At the r2SCAN+rVV10 level, substitutional Ag on the Mo site in freestanding 2H-MoS2 monolayer (remark: not checked against measurements) shows an energy to form the neutral defect, taking Ag(fcc) and Mo(bcc) as reference states of 6.97 eV.

According to HSE06, substitutional Sb on the Se site in freestanding 2H-WSe2 monolayer (remark: a lower bound, as the guest's own compounds aren't counted; not checked against measurements) has an E_f(q = 0), W-rich, μ_Sb = μ(solid Sb) of 1.45 eV and an E_f(q = 0), Se-rich, μ_Sb = μ(solid Sb) of 2.42 eV.

At the HSE06 level, substitutional Na on the W site in freestanding 2H-WS2 monolayer (remark: not checked against measurements) shows a zero-charge formation energy from bcc Na and bcc W metals of 5.82 eV.

At the rev-vdW-DF2 level, Mo on Se's site in free-standing monolayer 2H-MoSe2 (remark: not checked against measurements) shows a formation energy when neutral (from bcc Mo and solid Se) of 5.10 eV, a formation energy in charge state 0 with the chemical potentials at the Mo-rich limit of 4.18 eV and a formation energy in charge state 0 with the chemical potentials at the Se-rich limit of 6.95 eV.

At the HSE06 level, a vacancy on an inner site of N in free-standing monolayer WSi2N4 (remark: not checked against measurements) shows a neutral defect formation energy referenced to N2 gas of 4.62 eV.

At the r2SCAN+rVV10 level, free-standing 2H-MoTe2 monolayer with an adsorbed Li atom (remark: not checked against measurements) shows a neutral-state formation energy with body-centred cubic lithium as the reference phase of 0.05 eV.